DFT results

Q: What does AM05 give for Hgᵢ× in tetragonal Hg₂SSe in I4̄2d (32-atom host supercell, chemical potentials taken from the elemental phases) (remark: doubtful: it includes the strain energy of another functional's geometry)?
A: The formation enthalpy is 2.38 eV.

Q: What does PET-MAD-S 1.6 (machine-learned potential) give for a neutral Ag-on-Al antisite (site 1 of 3) in AgAl6 in R-3m (28-atom cell, Ag-rich)?
A: The formation enthalpy is -0.02 eV.

Task: estimate the rVV10 result for V_Nb× (site 1 of 2) in triclinic Nb₄GeSe₈ in P1̄ (26-atom host supercell, chemical potentials taken from the elemental phases).
Answer: formation enthalpy 2.84 eV

Task: estimate the r2SCAN+D3(BJ)-ATM result for a neutral Mg-on-Zn antisite in Mg4Cu5Zn in P4/mmm (40-atom cell, from the pure elements).
Answer: formation enthalpy 0.10 eV